Computed values

MgVMo₃N₆ in P6₃22 / DFT-PBEsol / volume 10 Å³/atom
Ga₃O₄ in C2/c / DFT-r2SCAN / volume 11 Å³/atom
Cu6B12O25 in C2 / r2SCANh / volume 9 Å³/atom
Sn₂NbSiS₆ in P1 / r2SCAN+rVV10 / volume 23 Å³/atom